At the r²SCAN level, Ba2Sr3Sn4 in P21/c shows a mean net atomic charge of Ba from Bader analysis of 1.22 e, a mean net atomic charge of Sr from Bader analysis of 1.32 e and a mean net atomic charge of Sn from Bader analysis of -1.60 e. According to r²SCAN, Hf2Ni3Zn in P4mm has a mean net atomic charge of Hf from Bader analysis of 1.49 e, a mean net atomic charge of Ni from Bader analysis of -0.87 e and a mean net atomic charge of Zn from Bader analysis of -0.39 e. At the r²SCAN level, Ruddlesden-Popper Ru3Sr4O10 in I4/mmm shows a mean net atomic charge of Sr from Bader analysis of 1.62 e, a mean net atomic charge of Ru from Bader analysis of 1.85 e and a mean net atomic charge of O from Bader analysis of -1.20 e. According to r²SCAN, Ru3FeHf4 in Pmmm has a mean net atomic charge of Hf from Bader analysis of 1.51 e, a mean net atomic charge of Fe from Bader analysis of -1.12 e and a mean net atomic charge of Ru from Bader analysis of -1.64 e. At the r2SCAN+rVV10 level, Y2N in R-3m shows a mean net atomic charge of N from Bader analysis of -2.10 e. According to r²SCAN, RhScB4 in Cmmm has a mean net atomic charge of Sc from Bader analysis of 1.73 e, a mean net atomic charge of Rh from Bader analysis of -0.17 e and a mean net atomic charge of B from Bader analysis of -0.39 e. At the r²SCAN level, AlCe3 in P2_1/m shows a mean net atomic charge of Ce from Bader analysis of 0.38 e and a mean net atomic charge of Al from Bader analysis of -1.14 e. According to r²SCAN, YBO3 in Cmcm has a mean net atomic charge of Y from Bader analysis of 2.30 e, a mean net atomic charge of B from Bader analysis of 2.43 e and a mean net atomic charge of O from Bader analysis of -1.58 e. According to r2SCAN+U, Mo2Ba2F11 in P3_2 has a mean net atomic charge of Ba from Bader analysis of 1.75 e, a mean net atomic charge of Mo from Bader analysis of 2.39 e and a mean net atomic charge of F from Bader analysis of -0.75 e. At the r²SCAN level, Nb2TaTi6 in Ibam shows a mean net atomic charge of Ti from Bader analysis of 0.67 e, a mean net atomic charge of Ta from Bader analysis of -2.33 e and a mean net atomic charge of Nb from Bader analysis of -0.85 e. At the r²SCAN level, Al13Mg16 in Cm shows a mean net atomic charge of Mg from Bader analysis of 1.39 e and a mean net atomic charge of Al from Bader analysis of -1.71 e. At the r2SCAN+U level, Cu2CoMn3P6O24 in P1 shows a mean net atomic charge of Cu from Bader analysis of 1.39 e, a mean net atomic charge of Co from Bader analysis of 1.90 e, a mean net atomic charge of Mn from Bader analysis of 2.09 e, a mean net atomic charge of P from Bader analysis of 3.90 e and a mean net atomic charge of O from Bader analysis of -1.43 e. At the r2SCAN+rVV10 level, C12H10Cl2N2S2 in P2_1/c shows a mean net atomic charge of C from Bader analysis of 0.14 e, a mean net atomic charge of H from Bader analysis of 0.06 e, a mean net atomic charge of N from Bader analysis of -1.25 e, a mean net atomic charge of S from Bader analysis of 0.32 e and a mean net atomic charge of Cl from Bader analysis of -0.20 e. According to r2SCAN+rVV10, Sr2Sc2Bi2As in I4/mmm has a mean net atomic charge of Sr from Bader analysis of 1.38 e, a mean net atomic charge of Sc from Bader analysis of 1.51 e, a mean net atomic charge of Bi from Bader analysis of -1.88 e and a mean net atomic charge of As from Bader analysis of -2.02 e. According to r²SCAN, SnIn2Au7Sb2 in C2/m has a mean net atomic charge of Au from Bader analysis of -0.45 e, a mean net atomic charge of In from Bader analysis of 0.79 e, a mean net atomic charge of Sn from Bader analysis of 0.79 e and a mean net atomic charge of Sb from Bader analysis of 0.37 e. According to r2SCAN+U, MoHfO4 in I4_1/amd has a mean net atomic charge of Hf from Bader analysis of 2.77 e, a mean net atomic charge of Mo from Bader analysis of 2.38 e and a mean net atomic charge of O from Bader analysis of -1.29 e. At the r²SCAN level, sodium yttrium borohydride in Cmcm shows a mean net atomic charge of Na from Bader analysis of 0.91 e, a mean net atomic charge of Y from Bader analysis of 2.11 e, a mean net atomic charge of B from Bader analysis of 1.76 e and a mean net atomic charge of H from Bader analysis of -0.63 e. According to r²SCAN, Ag4RuY5 in P4/mmm has a mean net atomic charge of Y from Bader analysis of 1.57 e, a mean net atomic charge of Ru from Bader analysis of -1.87 e and a mean net atomic charge of Ag from Bader analysis of -1.50 e. At the r²SCAN level, AuRu2Nb3 in P4/mmm shows a mean net atomic charge of Nb from Bader analysis of 1.10 e, a mean net atomic charge of Ru from Bader analysis of -1.13 e and a mean net atomic charge of Au from Bader analysis of -1.03 e. According to r2SCAN+rVV10, TiInBa2S5 in Cmc2_1 has a mean net atomic charge of Ba from Bader analysis of 1.48 e, a mean net atomic charge of In from Bader analysis of 1.31 e, a mean net atomic charge of Ti from Bader analysis of 1.69 e and a mean net atomic charge of S from Bader analysis of -1.19 e. At the r²SCAN level, TiZr3Mg in C2/m shows a mean net atomic charge of Mg from Bader analysis of 1.23 e, a mean net atomic charge of Zr from Bader analysis of -0.53 e and a mean net atomic charge of Ti from Bader analysis of 0.36 e. At the r2SCAN+rVV10 level, silver dicyanamide in P3_121 shows a mean net atomic charge of Ag from Bader analysis of 0.67 e, a mean net atomic charge of C from Bader analysis of 1.84 e and a mean net atomic charge of N from Bader analysis of -1.45 e. According to r²SCAN, V5B2P in I4/mcm has a mean net atomic charge of V from Bader analysis of 0.92 e, a mean net atomic charge of B from Bader analysis of -1.39 e and a mean net atomic charge of P from Bader analysis of -1.84 e. According to r²SCAN, ZnLaSi in I-4m2 has a mean net atomic charge of La from Bader analysis of 1.45 e, a mean net atomic charge of Zn from Bader analysis of -0.50 e and a mean net atomic charge of Si from Bader analysis of -0.95 e. At the r²SCAN level, BaV2As2 in I4/mmm shows a mean net atomic charge of Ba from Bader analysis of 1.32 e, a mean net atomic charge of V from Bader analysis of 0.91 e and a mean net atomic charge of As from Bader analysis of -1.58 e. At the r²SCAN level, Zn3Ta4 in P6/mmm shows a mean net atomic charge of Ta from Bader analysis of 0.41 e and a mean net atomic charge of Zn from Bader analysis of -0.54 e. At the r2SCAN+U+rVV10 level, VAl2Br8 in C2/c shows a mean net atomic charge of Al from Bader analysis of 2.36 e, a mean net atomic charge of V from Bader analysis of 1.35 e and a mean net atomic charge of Br from Bader analysis of -0.76 e. According to r²SCAN, Os4Ho5Ge10 in P4/mbm has a mean net atomic charge of Ho from Bader analysis of 1.62 e, a mean net atomic charge of Os from Bader analysis of -1.14 e and a mean net atomic charge of Ge from Bader analysis of -0.36 e. At the r2SCAN+rVV10 level, InSbS in Cm shows a mean net atomic charge of In from Bader analysis of 1.00 e, a mean net atomic charge of Sb from Bader analysis of -0.03 e and a mean net atomic charge of S from Bader analysis of -0.97 e. According to r²SCAN, Pt12RuNi3 in P4/mmm has a mean net atomic charge of Ni from Bader analysis of 0.54 e, a mean net atomic charge of Ru from Bader analysis of 0.59 e and a mean net atomic charge of Pt from Bader analysis of -0.18 e. At the r²SCAN level, Ga3CuTa2 in P6_3/mmc shows a mean net atomic charge of Ta from Bader analysis of 0.64 e, a mean net atomic charge of Cu from Bader analysis of -0.44 e and a mean net atomic charge of Ga from Bader analysis of -0.28 e. At the r²SCAN level, KH2Cl3 in C2/c shows a mean net atomic charge of K from Bader analysis of 0.89 e, a mean net atomic charge of H from Bader analysis of 0.40 e and a mean net atomic charge of Cl from Bader analysis of -0.56 e.